Computed values

Sn-substituted InAlP2 (P-4m2, 3.12% of Al atoms replaced, dopant density 3.4×10²⁰ cm⁻³), ordered alloy supercell, periodic charge-neutral doping, pristine r2SCAN lattice constants, SOC not included / LAK on r²SCAN geometries (remark: not checked against measurements) / theoretical mean position of the majority-spin Sn s level in the band gap with respect to the valence band top 2.05 eV / theoretical lower edge of the majority-spin Sn s in-gap level relative to the valence band maximum 1.85 eV / theoretical maximum energy of the majority-spin Sn s-derived gap states above the VBM 2.12 eV / electron filling of the spin-majority Sn s-derived gap level 99 % / percentage of the majority-spin Sn s in-gap level residing on the Sn atom 30 %